Computed values

compound  space group  case  functional  remark  result
RhAuAg<sub>4</sub>  #47  -  optB86b-vdW  doubtful: it includes the strain energy of another functional's geometry  E<sub>f</sub> 0.11 eV atom⁻¹
Cu<sub>2</sub>ZnZrS<sub>2</sub>Te<sub>2</sub>  #42  pressure: 4 GPa  DFT-PBEsol  -  atomic volume 20.5 Å³/atom
MgYNO  #123  -  PET-OMAD-S (machine-learned potential)  without LO-TO splitting  top zone-centre optical mode 510 1/cm
SrCaF2  R-3m  -  DFT-PBEsol  -  lowest zone-center optical phonon frequency (negative if imaginary) 114.5 1/cm
Li<sub>2</sub>AuCu<sub>3</sub>  #123  at the lattice parameters of Pd<sub>2</sub>AuCu<sub>3</sub>  DFT-r2SCAN  -  mean NN distance 2.583 Å; average distance from the Li site to its 14 nearest neighbors 2.762 Å
LiYRhP  #216  -  DFT-PBEsol  -  lowest zone-center optical phonon frequency (negative if imaginary) 153.3 1/cm; optical anisotropy Δn (n<sub>e</sub> − n<sub>o</sub>) 0.000
GeAlSbSe  #156  -  SevenNet-l3i5+D3(BJ) (machine-learned potential)  -  single-crystal elastic constant C44 7.62 GPa; Poisson's ratio (Hill) 0.233
KCuS  Cmcm  -  MACE-MPA-0 (machine-learned potential)  -  E<sub>f</sub> -0.71 eV atom⁻¹
BAl<sub>4</sub>Sb<sub>5</sub>  #82  -  DFT-PBEsol  -  lowest zone-center optical phonon frequency (negative if imaginary) 77.39 1/cm; relative permittivity ε<sub>r</sub> (electronic contribution, averaged over directions) 12.97; polarization-averaged long-wavelength refractive index 3.602
As<sub>2</sub>Te<sub>2</sub>Se  #71  -  DFT-PBEsol  -  lowest zone-center optical phonon frequency (negative if imaginary) -61.64 1/cm
Ti<sub>2</sub>Rh  #139  -  DFT-PBEsol  without LO-TO splitting  top zone-centre optical mode 346 1/cm
Cd<sub>4</sub>ZnTe<sub>5</sub>  #160  -  PET-MAD-S 1.6+D3(BJ) (machine-learned potential)  without LO-TO splitting  top zone-centre optical mode 190 1/cm
ZrMoSe<sub>4</sub>  #12  -  DFT (LDA)  doubtful: it includes the strain energy of another functional's geometry  E<sub>f</sub> -0.82 eV atom⁻¹
Hf<sub>3</sub>TiPd<sub>2</sub>  #99  -1.6% (001) biaxial strain  DFT-r2SCAN  -  density of states within about 0.2 eV of the Fermi energy 0.661 states/eV per atom; elastic strain energy 3.247 meV/atom; average in-plane stress (tensile positive) -1.674 GPa
half-Heusler TaRhSn  -  -  LDA+SOC  -  theoretical lowest direct band-gap energy E<sub>dir</sub> 0.992 eV
ZrTiCo2Si2  Imma  -  DFT-PBEsol  -  atomic volume 13.9 Å³/atom